DFT results

Formula	Symmetry	Method	Result
hexagonal Hf6NiSb2	P-62m, #189	DFT (r2SCAN)	DOS(EF) (with SOC) 0.54 per eV per atom
CsLaMo2O8	P-3m1	DFT (r2SCAN)	mean atoms-in-molecules (AIM) basin volume for Cs 37.2 Å³; mean atoms-in-molecules (AIM) basin volume for La 19.8 Å³; mean atoms-in-molecules (AIM) basin volume for Mo 11.7 Å³; mean atoms-in-molecules (AIM) basin volume for O 20.5 Å³
monoclinic Bi2MgVO6	P21/c, #14	r2SCAN+U	Curie point Tc 14 K; magnetic transition temperature (MFA) 18 K; Curie–Weiss temperature 18 K; spin wave (SW) bandwidth WSW 16 meV; spin-wave stiffness coefficient 43 meV Å²; exchange stiffness constant Aex 0.14 pJ/m
monoclinic CuH10C10P2O2I	C2, #5	r2SCAN+rVV10	density of states effective mass for electrons 5.3 m0; effective conduction band density of states (300 K) 3e+20 cm^-3; energy separation to the next conduction band 0.18 eV; effective hole mass 1.6 m0; m*_DOS,h 3.9 m0; hole effective density of states (Nv) at room temperature 1.9e+20 cm^-3
rhombohedral ZrTiCN	R3m, #160	DFT (r2SCAN)	2p-projected electron count per N site in the occupied bands 4.2; mean energy of the filled nitrogen 2p states measured from the Fermi level -4.84 eV
cubic Sc2PtAu	Fm-3m, #225	DFT (r2SCAN)	Sc 3d projected DOS at the Fermi level (states/eV per Sc atom) 0.66; Pt 5d projected DOS at the Fermi level (states/eV per Pt atom) 0.24; Au 5d projected DOS at the Fermi level (states/eV per Au atom) 0.11
tetragonal Cs2PdHg2H4	I4/mmm, #139	r2SCAN shifted to the HSE06 gap	photon energy hν at the 10 per micron onset of direct absorption 0.87 eV; theoretical maximum power conversion efficiency of a 0.5 μm thick solar cell from direct absorption 24.7 %
monoclinic Fe3Co	P21/m, #11	DFT (r2SCAN)	fractional change in magnetic moment per fractional change in volume 0.47; bulk modulus B 192 GPa